Computed values

amorphous Al2O3 on (-201) β-Ga2O3, O vacancy with added 2 H (charge +2; 0.6 Å into the amorphous Al2O3 from the interface; nearest its centre are H at 0.8 Å, H at 1.5 Å and Al at 2.1 Å) in a stack; PBEsol on HSE06 geometries (remark: atoms' shifts narrowly missed their lab check; one small model of the interface; the glass has partly ordered; atoms move off their sites); defect-induced initial-state ΔEB(O 1s) for one atom at a distance of 3.3 Å from the defect center: 0.84 eV; defect-induced initial-state ΔEB(O 1s) for one atom at a distance of 3.4 Å from the defect center: 0.44 eV; defect-induced initial-state ΔEB(O 1s) for one atom at a distance of 3.5 Å from the defect center: 0.74 eV; defect-induced initial-state ΔEB(O 1s) for one atom at a distance of 3.6 Å from the defect center: 0.61 eV; defect-induced initial-state ΔEB(Ga 2p) for one atom at a distance of 3.8 Å from the defect center: 0.43 eV; defect-induced initial-state ΔEB(Ga 2p) for one atom at a distance of 3.9 Å from the defect center: 0.52 eV
HfO2 on InGaZnO4 (both amorphous), O vacancy with added 2 H (charge +4; 5.5 Å into the amorphous InGaZnO4 from the interface; nearest its centre are H at 1.5 Å, O at 1.9 Å and Ga at 1.9 Å) in a stack; PBEsol on HSE06 geometries (remark: atoms' shifts narrowly missed their lab check; one small model of the interface; includes a wider rearrangement of the stack; atoms move off their sites; the passivant doesn't stay bonded at the defect); defect-induced initial-state ΔEB(O 1s) for one atom at a distance of 2.5 Å from the defect center: 0.60 eV; defect-induced initial-state ΔEB(Ga 2p) for one atom at a distance of 2.5 Å from the defect center: 1.14 eV; defect-induced O 1s XPS binding energy shift in the initial-state approximation for the one atom of the lower-valued of 2 types located 3.2 Å from the center of the defect: 0.72 eV; defect-induced O 1s core-level binding energy shift (initial-state approximation, single atom at 3.2 Å from the defect centre, higher-valued of 2 groups there): 0.82 eV; defect-induced initial-state ΔEB(O 1s) for one atom at a distance of 3.4 Å from the defect center: 1.31 eV; defect-induced initial-state ΔEB(Zn 2p) for one atom at a distance of 3.5 Å from the defect center: 0.39 eV
o-Hf0.5Zr0.5O2(100)/a-SiO2 heterostructure, O vacancy (charge 0; 4.5 Å into the orthorhombic Hf0.5Zr0.5O2 from the interface; nearest its centre are Hf at 2.1 Å, Zr at 2.1 Å and Hf at 2.3 Å) in a stack; PBEsol on HSE06 geometries (remark: atoms' shifts narrowly missed their lab check; one small model of the interface; the alloy is an ordered stand-in); defect-induced initial-state ΔEB(O 1s) for one atom at a distance of 3.5 Å from the defect center: 0.02 eV
SiO2-on-Si3N4 structure, O vacancy (charge 0; 5.1 Å into the amorphous SiO2 from the interface; nearest its centre are Si at 1.3 Å, Si at 1.3 Å and O at 2.1 Å) in a stack; PBEsol on HSE06 geometries (remark: atoms' shifts narrowly missed their lab check; one small model of the interface); defect-induced initial-state ΔEB(O 1s) for one atom at a distance of 2.6 Å from the defect center: 0.00 eV; defect-induced initial-state ΔEB(Si 2p) for one atom at a distance of 3.3 Å from the defect center: 0.04 eV; defect-induced initial-state ΔEB(O 1s) for one atom at a distance of 3.4 Å from the defect center: -0.06 eV; defect-induced initial-state ΔEB(Si 2p) for one atom at a distance of 3.5 Å from the defect center: 0.08 eV; defect-induced initial-state ΔEB(O 1s) for one atom at a distance of 3.7 Å from the defect center: -0.07 eV; defect-induced initial-state O 1s binding-energy shift averaged over 2 atoms 3.8 Å from the defect center: -0.01 eV
SiO2 on a 4H-SiC(1-100) substrate, O vacancy (charge +2; 5.4 Å into the amorphous SiO2 from the interface; nearest its centre are Si at 2.0 Å, O at 2.0 Å and O at 2.4 Å) in a stack; PBEsol on HSE06 geometries (remark: atoms' shifts narrowly missed their lab check; one small model of the interface); initial-state O 1s BE shift due to the defect for the atom with the highest of 3 distinct values 2.7 Å from its center: 2.43 eV; defect-induced initial-state ΔEB(O 1s) for one atom at a distance of 2.9 Å from the defect center: 2.40 eV; defect-induced initial-state Si 2p binding-energy shift averaged over 2 atoms 3.0 Å from the defect center: 1.57 eV; defect-induced initial-state ΔEB(O 1s) for one atom at a distance of 3.0 Å from the defect center: 1.54 eV; defect-induced initial-state ΔEB(O 1s) for one atom at a distance of 3.1 Å from the defect center: 1.23 eV; defect-induced initial-state ΔEB(O 1s) for one atom at a distance of 3.2 Å from the defect center: 1.22 eV
amorphous Al2O3 on bixbyite In2O3(001), Mg on In's site with added H (charge 0; 3.8 Å into the bixbyite In2O3 from the interface; nearest its centre are H at 1.1 Å, Mg at 1.1 Å and O at 1.4 Å) in a stack; PBEsol on HSE06 geometries (remark: atoms' shifts narrowly missed their lab check; one small model of the interface); defect-induced initial-state ΔEB(O 1s) for one atom at a distance of 4.0 Å from the defect center: 0.05 eV
amorphous SiO2 on amorphous InGaZnO4, O vacancy with added S (charge 0; 1.5 Å into the amorphous InGaZnO4 from the interface; nearest its centre are S at 0.0 Å, In at 2.5 Å and In at 2.5 Å) in a stack; PBEsol on HSE06 geometries (remark: atoms' shifts narrowly missed their lab check; one small model of the interface); defect-induced initial-state O 1s binding-energy shift averaged over 2 atoms 3.5 Å from the defect center: 0.01 eV; defect-induced initial-state ΔEB(Ga 2p) for one atom at a distance of 3.6 Å from the defect center: -0.08 eV
HfO2 on In2O3 (both amorphous), O vacancy with added N (charge +5; 1.6 Å into the amorphous In2O3 from the interface; nearest its centre are N at 0.0 Å, O at 1.2 Å and O at 1.2 Å) in a stack; PBEsol on HSE06 geometries (remark: atoms' shifts narrowly missed their lab check; one small model of the interface; includes a wider rearrangement of the stack; atoms move off their sites); defect-induced initial-state ΔEB(O 1s) for one atom at a distance of 3.1 Å from the defect center: 0.75 eV; defect-induced initial-state ΔEB(In 3d) for one atom at a distance of 3.1 Å from the defect center: 0.79 eV; defect-induced initial-state ΔEB(O 1s) for one atom at a distance of 3.2 Å from the defect center: 1.02 eV; defect-induced initial-state ΔEB(Hf 4f) for one atom at a distance of 3.3 Å from the defect center: 0.56 eV; defect-induced O 1s XPS binding energy shift in the initial-state approximation for the one atom of the lower-valued of 2 types located 3.4 Å from the center of the defect: 0.43 eV; defect-induced O 1s core-level binding energy shift (initial-state approximation, single atom at 3.4 Å from the defect centre, higher-valued of 2 groups there): 0.61 eV
orthorhombic Hf0.5Zr0.5O2 sandwiched between W(001) electrodes with 6.0 additional O atoms/nm², interstitial N (in the electrode's outer plane that the polarization points towards; nearest its centre are N at 0.0 Å, W at 1.9 Å and W at 2.0 Å) in a stack; PBEsol on r2SCAN geometries (remark: atoms' shifts narrowly missed their lab check; one small model of the interface; the stack has a lower, rebuilt form; atoms move off their sites); defect-induced initial-state ΔEB(O 1s) for one atom at a distance of 3.2 Å from the defect center: 0.21 eV; defect-induced initial-state ΔEB(O 1s) for one atom at a distance of 3.3 Å from the defect center: -0.01 eV; defect-induced W 4f XPS binding energy shift in the initial-state approximation, averaged over the 2 atoms forming the lower-valued of 2 sets located 3.5 Å from the center of the defect: -0.04 eV; defect-induced W 4f BE shift without final-state effects (mean of 2 atoms 3.5 Å from the defect center, higher signed value of the 2 site types there): 0.05 eV; defect-induced initial-state W 4f binding-energy shift averaged over 2 atoms 3.6 Å from the defect center: 0.03 eV; defect-induced initial-state ΔEB(O 1s) for one atom at a distance of 3.7 Å from the defect center: 0.05 eV
Al2O3-covered GaN(0001), O vacancy with added H (charge +1; 0.7 Å into the amorphous Al2O3 from the interface at the Ga face (0001) of GaN; nearest its centre are H at 0.0 Å, Ga at 1.6 Å and Al at 2.3 Å) in a stack; PBEsol on HSE06 geometries (remark: atoms' shifts narrowly missed their lab check; one small model of the interface; the glass has partly ordered); defect-induced O 1s XPS binding energy shift in the initial-state approximation, averaged over the 2 atoms forming the lower-valued of 2 sets located 2.9 Å from the center of the defect: 0.42 eV; defect-induced O 1s core-level binding energy shift (initial-state approximation, single atom at 2.9 Å from the defect centre, higher-valued of 2 groups there): 0.47 eV; defect-induced initial-state ΔEB(N 1s) for one atom at a distance of 2.9 Å from the defect center: 0.30 eV; defect-induced initial-state ΔEB(O 1s) for one atom at a distance of 3.0 Å from the defect center: 0.57 eV; defect-induced initial-state ΔEB(N 1s) for one atom at a distance of 3.0 Å from the defect center: 0.24 eV; defect-induced initial-state ΔEB(Al 2p) for one atom at a distance of 3.3 Å from the defect center: 0.30 eV
Al2O3 on InGa3Zn2O8 (both amorphous), O vacancy with added S (charge +2; 1.4 Å into the amorphous InGa3Zn2O8 from the interface; nearest its centre are S at 0.0 Å, O at 1.7 Å and Al at 2.3 Å) in a stack; PBEsol on HSE06 geometries (remark: atoms' shifts narrowly missed their lab check; one small model of the interface; includes a wider rearrangement of the stack; an unsure alignment; atoms move off their sites); defect-induced initial-state ΔEB(O 1s) for one atom at a distance of 1.7 Å from the defect center: 2.34 eV; defect-induced initial-state ΔEB(Al 2p) for one atom at a distance of 2.3 Å from the defect center: 0.01 eV; defect-induced initial-state ΔEB(Zn 2p) for one atom at a distance of 2.5 Å from the defect center: 0.96 eV; defect-induced initial-state ΔEB(In 3d) for one atom at a distance of 2.6 Å from the defect center: 0.55 eV; defect-induced O 1s XPS binding energy shift in the initial-state approximation for the one atom of the lower-valued of 2 types located 2.9 Å from the center of the defect: 0.11 eV; defect-induced O 1s core-level binding energy shift (initial-state approximation, single atom at 2.9 Å from the defect centre, higher-valued of 2 groups there): 0.62 eV
HfO2 on SiO2 (both amorphous), interstitial H (charge +1; 0.9 Å into the amorphous SiO2 from the interface; nearest its centre are H at 0.0 Å, O at 1.0 Å and O at 1.7 Å) in a stack; PBEsol on HSE06 geometries (remark: atoms' shifts narrowly missed their lab check; one small model of the interface); defect-induced O 1s BE shift without final-state effects (mean of 2 atoms 2.9 Å from the defect center, higher signed value of the 2 site types there): 0.57 eV; defect-induced initial-state ΔEB(Hf 4f) for one atom at a distance of 3.0 Å from the defect center: 0.48 eV; defect-induced initial-state ΔEB(Si 2p) for one atom at a distance of 3.1 Å from the defect center: 0.52 eV; defect-induced initial-state ΔEB(O 1s) for one atom at a distance of 3.2 Å from the defect center: 0.27 eV; defect-induced initial-state ΔEB(O 1s) for one atom at a distance of 3.3 Å from the defect center: 0.21 eV; defect-induced initial-state ΔEB(O 1s) for one atom at a distance of 3.4 Å from the defect center: 0.40 eV